First-principles data

- the first transition state in the aqueous cleavage of the Ge-Si bond of Ge(OH)3-SiH3 (a cluster model of SiGe) by acid hydrolysis with H3O⁺, 3 further explicit waters, etchant at 1 mol/L, dissociative path; at this point: Ge-Si breaks and H transfer: ωB97M-V/SMD//B3LYP-D4 Wiberg bond order (WBO) of the germanium–silicon bond to the leaving group 0.37, intrinsic atomic orbital partial charge on the central germanium atom 1.57 e, IAO partial charge of the leaving silicon atom 0.59 e
- second intermediate in the aqueous oxidation of the Ge-Si bond of Ge(OH)3-SiH3 (a cluster model of SiGe) by peracetic acid with HF, 3 further explicit waters, etchant at 1 mol/L, its parts already together, multistep oxidation; at this point: with the bond whole: ωB97M-V/SMD//B3LYP-D4 Wiberg bond order (WBO) of the germanium–silicon bond to the leaving group 0.82, intrinsic atomic orbital partial charge on the central germanium atom 1.22 e, IAO partial charge of the leaving silicon atom 0.66 e
- second transition state (TS2) of Ge–Si bond oxidation by the ClO⁻ anion in water, GeH(OH)2–SiH3 SiGe model cluster, 3 further explicit waters, etchant at 1 mol/L, multistep oxidation; at this point: Ge-O forms, Ge-Si breaks and O-Cl breaks: ωB97M-V/SMD//B3LYP-D4 Wiberg bond order (WBO) of the germanium–silicon bond to the leaving group 0.70, intrinsic atomic orbital partial charge on the central germanium atom 0.93 e, IAO partial charge of the leaving silicon atom 0.62 e, Ge-O Wiberg bond order (forming bond) 0.11